Task: estimate the SevenNet-l3i5 (machine-learned potential) result for TlCsF3 in Fm-3m.
Answer: formation energy from the elements -2.3 eV/atom

Task: estimate the PET-OMAD-S (machine-learned potential) result for La3GeI5 in P-1.
Answer: formation energy from the elements -1.3 eV/atom

Task: estimate the rSCAN result for Zn3Cd3C2Te2 in Cmm2 (remark: doubtful: it includes the strain energy of another functional's geometry).
Answer: formation energy from the elements 0.4 eV/atom

Task: estimate the optB88-vdW result for Pd9PtFeMn in P3m1 (remark: doubtful: it includes the strain energy of another functional's geometry).
Answer: formation energy from the elements -0.1 eV/atom

Task: estimate the DFT (LDA) result for TiZr2HfN4 in Pmm2 (remark: doubtful: it includes the strain energy of another functional's geometry).
Answer: formation energy from the elements -2.4 eV/atom

Q: What does r²SCAN+rVV10 give for GeGa2Se4 in R-3m (remark: doubtful: it includes the strain energy of another functional's geometry)?
A: The formation energy from the elements is -0.4 eV/atom.

Task: estimate the SevenNet-l3i5 (machine-learned potential) result for RuSi in P-6m2.
Answer: formation energy from the elements -0.6 eV/atom
Measurements on RuSi (phase not stated) find a formation enthalpy of -0.347 eV/atom (298 K).

Task: estimate the SevenNet-l3i5 (machine-learned potential) result for KBrF6 in R-3.
Answer: formation energy from the elements -1.6 eV/atom

Q: What does DFT-PBEsol give for Ba3Nb2SnO9 in P4/mmm?
A: The formation energy from the elements is -2.8 eV/atom.

Q: What does DFT-PBEsol give for Pt2YSi2 in P4/nmm?
A: The formation energy from the elements is -1.2 eV/atom.

Q: What does DFT-PBEsol give for MgZnSnSe4 in Ama2?
A: The formation energy from the elements is -0.6 eV/atom.

Task: estimate the DFT-PBE result for In2Sc5YN8 in R3m.
Answer: formation energy from the elements -1.3 eV/atom

Task: estimate the PW91 result for Pt2TiZrSi4 in Pm (remark: doubtful: it includes the strain energy of another functional's geometry).
Answer: formation energy from the elements -0.6 eV/atom

Task: estimate the DFT-PBEsol result for RuW in R-3m.
Answer: formation energy from the elements 0.2 eV/atom

Task: estimate the DFT-PBEsol result for BaSb2O6 in P-31m.
Answer: formation energy from the elements -2.0 eV/atom

Task: estimate the DFT (LDA) result for Si3Ge3N8 in P-6 (remark: doubtful: it includes the strain energy of another functional's geometry).
Answer: formation energy from the elements -1.0 eV/atom